{"formula": "Fe5 Ni7 (312) surface", "sg": "C2/m", "xc": "r2SCAN", "ΔE_ads of undissociated H2S at the r²SCAN level [eV]": -0.63}
{"formula": "Hg5 Pd1 Pr1 (001) surface", "sg": "P4/mmm", "xc": "r2SCAN", "ΔE_ads of undissociated H2S at the r²SCAN level [eV]": -0.36}
{"formula": "Cd1 In2 Pd2 (01-11) surface", "sg": "P-3m1", "xc": "r2SCAN", "ΔE_ads of undissociated H2S at the r²SCAN level [eV]": -0.26}
{"formula": "Ga3 Pd2 Sr1 (11-21) surface", "sg": "P6/mmm", "xc": "r2SCAN", "ΔE_ads of undissociated H2S at the r²SCAN level [eV]": -0.51}
{"formula": "Al1 Pd1 Sm1 (101) surface", "sg": "Pnma", "xc": "r2SCAN", "ΔE_ads of undissociated H2S at the r²SCAN level [eV]": -0.79}
{"formula": "B2 Ni1 W2 (112) surface", "sg": "Immm", "xc": "r2SCAN", "ΔE_ads of undissociated H2S at the r²SCAN level [eV]": -1.31}
{"formula": "Co2 Ni1 V1 (0001) surface", "sg": "R-3m", "xc": "r2SCAN", "ΔE_ads of undissociated H2S at the r²SCAN level [eV]": -0.63}
{"formula": "Ho2 Pt9 Ta1 (113) surface", "sg": "P4/mmm", "xc": "r2SCAN", "ΔE_ads of undissociated H2S at the r²SCAN level [eV]": -0.83}
{"formula": "Ba1 Pd2 Zn2 (111) surface", "sg": "Fddd", "xc": "r2SCAN", "ΔE_ads of undissociated H2S at the r²SCAN level [eV]": -0.59}
{"formula": "In1 Ni1 Pr1 (11-21) surface", "sg": "P-62m", "xc": "r2SCAN", "ΔE_ads of undissociated H2S at the r²SCAN level [eV]": -0.83}
{"formula": "B1 Ni6 Si2 (11-21) surface", "sg": "P-62m", "xc": "r2SCAN", "ΔE_ads of undissociated H2S at the r²SCAN level [eV]": -1.04}
{"formula": "B4 Cr1 Ni2 (001) surface", "sg": "Immm", "xc": "r2SCAN", "ΔE_ads of undissociated H2S at the r²SCAN level [eV]": -0.55}
{"formula": "Ni2 Si1 Ti1 (101) surface", "sg": "Pnma", "xc": "r2SCAN", "ΔE_ads of undissociated H2S at the r²SCAN level [eV]": -1.06}
{"formula": "Au5 Pd2 Zn1 (112) surface", "sg": "P4mm", "xc": "r2SCAN", "ΔE_ads of undissociated H2S at the r²SCAN level [eV]": -0.76}
{"formula": "Y2Pt4AlSi3", "sg": "P-4m2", "case": "(112) surface", "xc": "r2SCAN", "ΔE_ads of undissociated H2S at the r²SCAN level [eV]": -0.73}
{"formula": "Pd2 Sb1 Tb5 (001) surface", "sg": "I4/mcm", "xc": "r2SCAN", "ΔE_ads of undissociated H2S at the r²SCAN level [eV]": -0.85}